Calculated properties

We ran r²SCAN+rVV10 on one H2 molecule in WO3 with an amorphous structure (at one supercell's bottleneck, with a closest H–O contact of 3.07 Å and its centre 3.05 Å from the nearest atom of the empty host) (remark: a learned potential made the glass; its cells are open ones, with large voids; a lower path may be missing; the top is approximate, as no saddle converged) and found that its length of the hop over the barrier is 2.0 Å, its largest net move of an atom of the glass in the hop over the barrier is 0.0 Å, its barrier of that single hop from its shallower side (at coarser settings) is 0.01 eV and its barrier of that single hop from its deeper side (at coarser settings) is 0.04 eV.

When one Ne atom in Zr2Al2O7 with an amorphous structure (at one cell's bottleneck, in a ring of 4 Al, 2 Zr and 6 O atoms, centred 1.69 Å from the nearest atom of the undisturbed glass, closest contact Ne to O 2.23 Å) is calculated with r²SCAN+rVV10 (remark: a learned potential made the glass; bonds of the glass change), the length of the hop over the barrier is 3.4 Å, the largest net move of an atom of the glass in the hop over the barrier is 0.9 Å, the barrier of that single hop from its shallower side (at coarser settings) is 0.50 eV and the barrier of that single hop from its deeper side (at coarser settings) is 1.06 eV.

We ran r²SCAN+rVV10 on one Kr atom in SnO2 with an amorphous structure (at one cell's bottleneck, in a ring of 5 Sn and 5 O atoms, centred 1.62 Å from the nearest atom of the undisturbed glass, closest contact Kr to O 2.47 Å) (remark: a learned potential made the glass; bonds of the glass change) and found that its length of the hop over the barrier is 5.7 Å, its largest net move of an atom of the glass in the hop over the barrier is 0.8 Å, its barrier of that single hop from its shallower side (at coarser settings) is 0.61 eV and its barrier of that single hop from its deeper side (at coarser settings) is 3.35 eV.

We ran r²SCAN+rVV10 on one HF molecule in GeSe2 with an amorphous structure (at one supercell's bottleneck, with a closest H–Se contact of 2.05 Å and its centre 2.07 Å from the nearest atom of the empty host) (remark: a learned potential made the glass; a lower path may be missing) and found that its length of the hop over the barrier is 4.4 Å, its largest net move of an atom of the glass in the hop over the barrier is 0.5 Å, its barrier of that single hop from its shallower side (at coarser settings) is 0.36 eV and its barrier of that single hop from its deeper side (at coarser settings) is 0.58 eV.

We ran r²SCAN+rVV10 on one triplet O2 molecule in amorphous SiOₓ with x = 1.75 (modelled as Si40O70) (at one cell's bottleneck, in a ring of 7 Si and 7 O atoms, centred 1.9 Å from the nearest atom of the undisturbed glass, closest contact O to O 2.48 Å) (remark: the glass is a bond-switching model; the search can miss sites where the gas takes an electron or reacts) and found that its length of the hop over the barrier is 7.4 Å, its largest net move of an atom of the glass in the hop over the barrier is 0.1 Å, its barrier of that single hop from its shallower side (at coarser settings) is 1.10 eV and its barrier of that single hop from its deeper side (at coarser settings) is 1.14 eV.

We ran r²SCAN+rVV10 on one Kr atom in amorphous La2Si2O7 (at one cell's bottleneck, centred 1.98 Å from the nearest atom of the undisturbed glass, closest contact Kr to O 2.78 Å) (remark: a learned potential made the glass; bonds of the glass change; the gas only turns or shifts at the saddle; a lower path may be missing) and found that its length of the hop over the barrier is 0.1 Å, its largest net move of an atom of the glass in the hop over the barrier is 1.7 Å, its barrier of that single hop from its shallower side (at coarser settings) is 0.77 eV and its barrier of that single hop from its deeper side (at coarser settings) is 1.42 eV.

We ran r²SCAN+rVV10 on one triplet O2 molecule in Y2Si2O7 with an amorphous structure (at one cell's bottleneck, in a ring of 2 Y, 3 Si and 5 O atoms, centred 1.61 Å from the nearest atom of the undisturbed glass, closest contact O to O 2.32 Å) (remark: a learned potential made the glass; bonds of the glass change; the search can miss sites where the gas takes an electron or reacts; a lower path may be missing) and found that its length of the hop over the barrier is 5.2 Å, its largest net move of an atom of the glass in the hop over the barrier is 0.6 Å, its barrier of that single hop from its shallower side (at coarser settings) is 1.65 eV and its barrier of that single hop from its deeper side (at coarser settings) is 2.06 eV.

We ran r²SCAN+rVV10 on one Ar atom in amorphous Y2O3 (at one cell's bottleneck, centred 1.71 Å from the nearest atom of the undisturbed glass, closest contact Ar to O 2.61 Å) (remark: a learned potential made the glass; bonds of the glass change; a lower path may be missing) and found that its length of the hop over the barrier is 0.9 Å, its largest net move of an atom of the glass in the hop over the barrier is 1.6 Å, its barrier of that single hop from its shallower side (at coarser settings) is 0.39 eV and its barrier of that single hop from its deeper side (at coarser settings) is 0.78 eV.